{"compound": "hexagonal In₂Nb₃Tc₃Te₆", "space_group": "P6̄", "method": "r2SCAN+rVV10", "mean atomic volume [Å^3/atom]": 25.4}
{"compound": "cubic ScIr₃H", "space_group": "Pm3̄m", "method": "GGA-PBE", "magnetization M [μB/atom]": 0.00}